Relaxed structures from a DFT study of the reaction RhCl3* → RhCl2* + Cl* on Rh(111) precovered with 7.9 NH per nm²

They can include metastable forms and reference structures, such as a clean host or a free molecule. Learned potentials proposed many of the starting structures, and made any amorphous part.

A slab (H8N8Rh64), relaxed in rev-vdW-DF2 with the first 32 atoms held:
80
Lattice="10.7803 0 0 -5.3901 9.336 0 0 0 22.5" pbc="T T F"
Rh 0 1.556 6
Rh 2.695 1.556 6
Rh 5.39 1.556 6
Rh 8.085 1.556 6
Rh -1.347 3.89 6
Rh 1.347 3.89 6
Rh 4.043 3.89 6
Rh 6.738 3.89 6
Rh -2.695 6.224 6
Rh 0 6.224 6
Rh 2.695 6.224 6
Rh 5.39 6.224 6
Rh -4.043 8.558 6
Rh -1.348 8.558 6
Rh 1.348 8.558 6
Rh 4.043 8.558 6
Rh 1.347 0.778 8.2
Rh 4.043 0.778 8.2
Rh 6.738 0.778 8.2
Rh 9.433 0.778 8.2
Rh 0 3.112 8.2
Rh 2.695 3.112 8.2
Rh 5.39 3.112 8.2
Rh 8.085 3.112 8.2
Rh -1.347 5.446 8.2
Rh 1.347 5.446 8.2
Rh 4.043 5.446 8.2
Rh 6.738 5.446 8.2
Rh -2.695 7.78 8.2
Rh 0 7.78 8.2
Rh 2.695 7.78 8.2
Rh 5.39 7.78 8.2
Rh 2.687 9.334 10.344
Rh 0.007 0.004 10.363
Rh -1.347 2.341 10.366
Rh 1.349 2.326 10.365
Rh 4.039 2.337 10.398
Rh 6.733 2.328 10.379
Rh -2.692 4.688 10.384
Rh 0.013 4.681 10.4
Rh 2.696 4.656 10.397
Rh 5.392 4.674 10.356
Rh -1.347 6.999 10.374
Rh 1.346 7 10.355
Rh 4.037 7.003 10.38
Rh 6.733 7.006 10.352
Rh -2.69 9.334 10.386
Rh 0 9.333 10.389
Rh -1.38 3.911 12.522
Rh 8.102 1.535 12.61
Rh 1.32 3.838 12.556
Rh 6.822 3.835 12.579
Rh 2.675 6.206 12.646
Rh -4.058 8.531 12.555
Rh 1.365 8.553 12.56
Rh 4.028 8.609 12.553
Rh 5.435 1.509 12.734
Rh 2.667 1.557 12.719
Rh 4.1 3.891 12.732
Rh -2.752 6.16 12.714
Rh 0.021 6.165 12.723
Rh 5.347 6.253 12.675
Rh -1.352 8.529 12.658
Rh -0.013 1.548 12.765
N 4.028 0.719 13.895
N 9.358 0.728 13.901
N 1.336 2.426 13.922
N 5.554 3.11 13.876
N 4 5.489 13.896
N -1.371 6.949 13.865
N 1.395 7.08 13.856
N 6.672 7.071 13.865
H 4.032 0.716 14.923
H 9.292 0.683 14.924
H 1.342 2.475 14.949
H 5.568 3.148 14.902
H 4 5.526 14.923
H -1.385 6.978 14.893
H -4.092 7.103 14.893
H 1.387 7.099 14.884
